{"formula": "SiGeO4", "sg": "P1", "case": "P = 6 GPa", "xc": "DFT (PBEsol)", "lowest optical-branch frequency at the BZ center (negative for an imaginary mode) [cm-1]": 88.16}
{"formula": "SrCr2C2", "sg": "I4/mmm", "case": "+0.5% biaxial strain parallel to (001)", "xc": "r2SCAN+rVV10", "cell volume per atom [Å3/atom]": 14.4}
{"formula": "Hf2SiO", "sg": "P63/mmc", "case": "+0.5% biaxial strain in the (0001) plane", "xc": "WC", "density of states within about 0.2 eV of the Fermi energy [states/eV per atom]": 0.295}
{"formula": "Zn2SeTe", "sg": "R3m", "xc": "evGW0@PBEsol", "calculated bandgap energy [eV]": 1.56, "lab value": "ZnSe0.5Te0.5 (alloy, F-43m): band gap = 2.12 eV"}
{"formula": "SrAgZnGe2", "sg": "I-4m2", "xc": "AM05", "density of states within about 0.2 eV of the Fermi energy [states/eV per atom]": 0.232}
{"formula": "Cd2Zn2SeTe3", "sg": "R3m", "xc": "DFT (PBEsol)", "θD from the mean sound velocity [K]": 194.2}
{"formula": "ScPdSn", "sg": "F-43m", "xc": "MACE-MPA-0 (machine-learned potential)", "remark": "without LO-TO splitting", "highest Γ-point phonon frequency [cm-1]": 175}
{"formula": "Sr2NiCuSb2", "sg": "P-6m2", "case": "+2.4% biaxial strain in the (0001) plane", "xc": "HSE06 hybrid DFT", "density of states within about 0.2 eV of the Fermi energy [states/eV per atom]": 0.294, "E_strain [meV atom⁻¹]": 13.44, "direction-averaged in-plane stress σip (positive for tension) [GPa]": 3.304}
{"formula": "CoSnCl5F", "sg": "P1", "case": "at 2 GPa", "xc": "r2SCAN meta-GGA", "magnetic moment [μB/atom]": 0.38}
{"formula": "CsTcF6", "sg": "Fm-3m", "xc": "AM05", "bulk modulus B0 [GPa]": 10}
{"formula": "Nb3Si2", "sg": "P4/mbm", "xc": "HSE06 hybrid DFT", "density of states within about 0.4 eV of the Fermi energy [states/eV per atom]": 0.438}
{"formula": "Al3P2Sb", "sg": "I-4m2", "case": "+2% biaxial strain parallel to (001)", "xc": "HSEsol", "calculated bandgap energy [eV]": 1.63}
{"formula": "In3As2Sb", "sg": "P31m", "xc": "PET-OMat-S (machine-learned potential)", "lowest optical-branch frequency at the BZ center (negative for an imaginary mode) [cm-1]": 35.02, "lattice thermal conductivity (κxx + κyy + κzz)/3 at 300 K [W/mK]": 8.345, "in-plane (⊥ c) lattice thermal conductivity at 300 K [W/mK]": 8.237, "lattice thermal conductivity κL along c at 300 K [W/mK]": 8.560, "lattice thermal conductivity (κxx + κyy + κzz)/3 at 300 K with one isotope per element [W/mK]": 8.359}
{"formula": "NiAs-type ScTe", "sg": "P63/mmc", "xc": "DFT-LDA", "density of states within about 0.2 eV of the Fermi energy [states/eV per atom]": 0.782}
{"formula": "Hf2BC", "sg": "Amm2", "xc": "HSE06 hybrid DFT", "density of states within about 0.2 eV of the Fermi energy [states/eV per atom]": 0.230, "mean magnitude of the group velocity on the Fermi surface [10⁵ m/s]": 6.820, "Voigt–Reuss–Hill shear modulus [GPa]": 168.8, "isotropic Young's modulus in the Voigt–Reuss–Hill (VRH) scheme [GPa]": 402.1, "Poisson's ratio (Voigt–Reuss–Hill average)": 0.191, "polycrystalline longitudinal sound velocity [km/s]": 5.835}
{"formula": "PbSe2", "sg": "I4/mcm", "case": "-0.75% biaxial strain in the (001) plane", "xc": "PET-MAD-S 1.6 (machine-learned potential)", "cell volume per atom [Å3/atom]": 27.2}
{"formula": "Cd8S3SeTe4", "sg": "P3m1", "xc": "HSE06 hybrid DFT", "calculated smallest direct gap [eV]": 0.926}
{"formula": "Ir2Ni", "sg": "P-3m1", "case": "+1% [11-20] uniaxial strain", "xc": "HISS", "magnetic moment [μB/atom]": 0.36}
{"formula": "CuAlSe2 (copper aluminium diselenide)", "sg": "P42/m", "case": "+1.5% biaxial strain parallel to (001)", "xc": "SOGGA", "lowest optical-branch frequency at the BZ center (negative for an imaginary mode) [cm-1]": 40.88}
{"formula": "Ga2AlP2Sb", "sg": "Cm", "xc": "DFT (PBEsol)", "bulk modulus B0 [GPa]": 72}
{"formula": "Ba4Hf3SnO12", "sg": "P4/mmm", "xc": "r2SCAN meta-GGA", "remark": "doubtful: two programs disagree under PBEsol", "static dielectric constant": 30.5}
{"formula": "NiPd3Si8", "sg": "Pm-3m", "xc": "AM05", "cell volume per atom [Å3/atom]": 15.1}
{"formula": "SrSnO3 (strontium stannate)", "sg": "Imma", "case": "under +2.25% shear between [001] and [100]", "xc": "r2SCAN meta-GGA", "static dielectric constant": 16.8, "lab value": "unstrained SrSnO3 (perovskite, Pnma): static permittivity = 18 (ceramic, 293 K, at 1 MHz)"}
{"formula": "Na6OTe2", "sg": "P-3m1", "xc": "r2SCAN+D4", "lowest optical-branch frequency at the BZ center (negative for an imaginary mode) [cm-1]": 42.50, "average electronic part of the relative permittivity": 4.330, "polarization-averaged long-wavelength refractive index": 2.081, "signed birefringence (nε − nω)": 0.046}